a bilayer of WSiGeN4 (N-Si-N-W-N-Ge-N from the bottom) on MoSi2N4 midway between AbBcBbA BaAcAaB and AbBcBbA CbBaBbC stacking, sites lettered from the bottom, anions in capitals, strained to a common lattice
functional: r2SCAN+rVV10
remark: not checked against measurements
energy relative to AbBcBbA BaAcAaB stacking: 36.88 meV per unit cell
spacing of the atomic planes bounding the van der Waals gap: 3.088 angstrom
electrostatic potential of the top vacuum region relative to the bottom one: -558.3 mV